formula; symmetry; system; functional; remark; sum of Hf atomic spin populations [electrons]; sum of O atomic spin populations [electrons]; sum of Sc atomic spin populations [electrons]; sum of Si atomic spin populations [electrons]
o-hafnia; Pca2_1, no. 29; scandium-silicon pair (Sc_Hf–Si_Hf), charge 0, spin 1/2, about C1 symmetry; hybrid DFT (HSE06); "a lower, rearranged state exists; the electron may be partly the host's own"; -0.01; 1.02; 0.00; -0.01